DFT results

Calculations on substitutional yttrium on the scandium site (10-fold site) in intermetallic Sc2RuZn4 (P4/nmm, #129) (substitution level 1/8) with DFT-r2SCAN yield a ΔE_sub of 0.83 eV.

Calculations on Bi substituting for Zr in a sheet of HfZrSnSe6 (1 in 4) with PET-MAD-S 1.6 (machine-learned potential) yield a ΔE_sub of 4.28 eV.

Calculations on substitutional cobalt on the beryllium site in B3 BeSe (substitution level 1/16) with PET-OMat-S (machine-learned potential) yield a ΔE_sub of 1.94 eV.

With AM05, we obtain for substitutional calcium on the strontium site in intermetallic Sr2Au3Al6 (P31m, #157) (substitution level 1/6) (remark: doubtful: it includes the strain energy of another functional's geometry) a ΔE_sub of -0.11 eV.

With r²SCAN+D4, we obtain for substitutional gallium on the aluminum site (site 2 of 3) in In2Al3P5 (indium aluminum phosphide) (Cm, #8) (substitution level 1/9) (remark: doubtful: it includes the strain energy of another functional's geometry) a ΔE_sub of 0.49 eV.

Calculations on substitutional nickel on the cobalt site in Co2AlSi2 (cobalt aluminum silicide) (P-3m1, #164) (substitution level 1/18) with DFT-HSE06 (remark: doubtful: it includes the strain energy of another functional's geometry) yield a ΔE_sub of -0.72 eV.

With r²SCAN+D3(BJ), we obtain for substitutional aluminum on the tin site (site 2 of 5) in Sn7ZnO8 (tin zinc oxide) (Amm2, #38) (substitution level 1/14) a ΔE_sub of -1.54 eV.

With PET-OMAD-S (machine-learned potential), we obtain for substitutional lanthanum on the strontium site (site 1 of 2) in CuSr2O2ClBr (I4mm, #107) (substitution level 1/10) a ΔE_sub of -0.08 eV.

With DFT-PBEsol, we obtain for Ba substituting for Sr in SrLa2SnO6 (R-3) (1 in 4) a ΔE_sub of 0.87 eV.

With PET-OMat-S+D3(BJ) (machine-learned potential), we obtain for substitutional sodium on the magnesium site in MgPd3O6 (magnesium palladium oxide) (Cmmm, #65) (substitution level 1/4) a ΔE_sub of 3.08 eV.

With AM05, we obtain for substitutional bismuth on the tin site (3-fold site) in intermetallic Y3Co2Sn3 (P-1, #2) (substitution level 1/12) (remark: doubtful: it includes the strain energy of another functional's geometry) a ΔE_sub of 0.61 eV.

With DFT-HSE06, we obtain for Zn substituting for Cu in RbCuO (I4/mmm) (1 in 12) (remark: doubtful: it includes the strain energy of another functional's geometry) a ΔE_sub of 1.04 eV.

With r²SCAN+D3(BJ)-ATM, we obtain for V substituting for Zr (site 3 of 3) in HfZr3S6Se2 (P2/m) (1 in 6) a ΔE_sub of 2.89 eV.

With PET-MAD-S 1.6 (machine-learned potential), we obtain for substitutional cadmium on the niobium site (4-fold site) in Nb3Si2 (niobium silicide) (P4/mbm, #127) (substitution level 1/18) a ΔE_sub of 1.84 eV.

Calculations on substitutional aluminum on the indium site in A15 InNb3 (substitution level 1/8) with DFT-PBEsol yield a ΔE_sub of -0.71 eV.

With DFT-PBEsol, we obtain for substitutional chromium on the tungsten site in Rh2WO6 (rhodium tungsten oxide) (P42/mnm, #136) (substitution level 1/4) a ΔE_sub of 1.47 eV.

Calculations on substitutional lanthanum on the europium site in cubic perovskite EuCsF3 (substitution level 1/8) with PET-OMat-S (machine-learned potential) yield a ΔE_sub of 1.01 eV.

Calculations on O substituting for N in Na3N (Pm-3m) (1 in 8) with revTPSS (remark: doubtful: it includes the strain energy of another functional's geometry) yield a ΔE_sub of -4.53 eV.

Calculations on I substituting for S in TiS2 (I41/amd) (1 in 16) with DFT-r2SCAN yield a ΔE_sub of 0.32 eV.

With DFT-r2SCAN, we obtain for substitutional zirconium on the hafnium site in intermetallic Hf2V3Rh (R-3m, #166) (substitution level 1/8) a ΔE_sub of 0.13 eV.

With DFT-PBEsol, we obtain for substitutional cadmium on the zinc site (site 2 of 3) in intermetallic Sr2AuZn4Sn3 (C222, #21) (substitution level 1/12) a ΔE_sub of 0.07 eV.

With DFT-HSE06, we obtain for substitutional cadmium on the zinc site (next to 2 Ga and 1 Zn) in intermetallic Ba3Zn4Ga2 (C2/m, #12) (substitution level 1/12) a ΔE_sub of -0.15 eV.

With DFT-r2SCAN, we obtain for substitutional silicon on the germanium site (site 1 of 3) in Sr2Ir3CuGe4 (strontium iridium copper germanide) (C222, #21) (substitution level 1/12) a ΔE_sub of -0.46 eV.

With MS-PBEl, we obtain for substitutional iridium on the niobium site in cubic double perovskite NbAlSr2O6 (substitution level 1/4) (remark: doubtful: it includes the strain energy of another functional's geometry) a ΔE_sub of 8.62 eV.